Computed values

With DFT-PBEsol, we obtain for ordered NiAs0.5Sb0.5 (P-6m2, No. 187) (+3% uniaxial deformation along [11-20], cell otherwise fixed) an average distance from each atom to its closest neighbor of 2.468 Å, a minimum first-shell distance around As of 2.497 Å and a longest As–neighbour distance in the first coordination sphere of 2.520 Å.
With rev-vdW-DF2, we obtain for ordered SnS0.375Se0.375Te0.25 (Pm, No. 6) (at the lattice parameters of Ge8S3Se3Te2) an average distance from each atom to its closest neighbor of 2.706 Å and a mean first-shell distance at the Sn site of 2.744 Å.
Calculations on Ni3PtSiGe3 (Pm, No. 6) (-2.4% uniaxial deformation along [001], cell otherwise fixed) with DFT-PBE yield an average distance from each atom to its closest neighbor of 2.368 Å, a minimum first-shell distance around Pt of 2.450 Å and a longest Pt–neighbour distance in the first coordination sphere of 2.885 Å.
With DFT-PBEsol, we obtain for OsGe (P213) (on the lattice of OsSi) an average distance from each atom to its closest neighbor of 2.416 Å and an average Ge-site bond length (4 nearest neighbors) of 2.441 Å.
Calculations on CoPt3AgCd3 (P4mm) (on the lattice of CoAu3AgCd3) with DFT-PBE yield an average distance from each atom to its closest neighbor of 2.801 Å and an average Pt-site bond length (12 nearest neighbors) of 2.900 Å.
Calculations on AlPdMg2 (F-43m, No. 216) (at the lattice parameters of Li2PdAl) with DFT-PBEsol yield an average distance from each atom to its closest neighbor of 2.614 Å and an average Mg-site bond length (8 nearest neighbors) of 2.614 Å.
Calculations on GaAlO3 (R3c) (+1.6% biaxial strain in the (0001) plane, other dimensions held) with DFT-PBE yield an average distance from each atom to its closest neighbor of 1.924 Å, a minimum first-shell distance around Ga of 1.960 Å and a longest Ga–neighbour distance in the first coordination sphere of 2.138 Å.
Calculations on TaBa2ScO6 (Pmmm, No. 47) (at the lattice parameters of ScPb2TaO6) with DFT-PBEsol yield an average distance from each atom to its closest neighbor of 2.166 Å and a mean first-shell distance at the Ba site of 2.881 Å.
With DFT-PBEsol, we obtain for brunogeierite (GeFe2O4) (+2.4% biaxial strain parallel to (110), zero out-of-plane strain) an average distance from each atom to its closest neighbor of 1.900 Å, a minimum first-shell distance around Ge of 1.809 Å and a longest Ge–neighbour distance in the first coordination sphere of 1.810 Å.
Calculations on TiSi2O6 (C2, No. 5) (+2% biaxial strain parallel to (100), zero out-of-plane strain) with DFT-PBEsol yield an average distance from each atom to its closest neighbor of 1.648 Å, a minimum first-shell distance around O of 1.627 Å and a longest O–neighbour distance in the first coordination sphere of 1.807 Å.
With DFT-PBE, we obtain for LaYO3 (P3m1) (+2.4% biaxial strain in the (0001) plane, other dimensions held) an average distance from each atom to its closest neighbor of 2.350 Å, a minimum first-shell distance around Y of 2.214 Å and a longest Y–neighbour distance in the first coordination sphere of 2.289 Å.
With DFT-PBE, we obtain for ordered W0.5Mo0.5N (Pmm2, No. 25) (+3% biaxial strain parallel to (001), zero out-of-plane strain) an average distance from each atom to its closest neighbor of 2.213 Å, a minimum first-shell distance around N of 2.177 Å and a longest N–neighbour distance in the first coordination sphere of 2.280 Å.